Computed values

We ran DFT-r2SCAN on the (1 0 0) surface plane of Pt8Rh4Li6Ge3Si3 in C2/m (remark: on (100), nearest to Pt) and found that its r²SCAN barrier height E_b for dissociative chemisorption of gaseous CO2 is 0.16 eV.

We ran DFT-r2SCAN on the (10-10) surface plane of Sn3Ni5Li in P6322 (remark: on (10−10), with the saddle 0.23 eV below the gas) and found that its r²SCAN barrier height E_b for dissociative chemisorption of gaseous CO2 is 0.00 eV.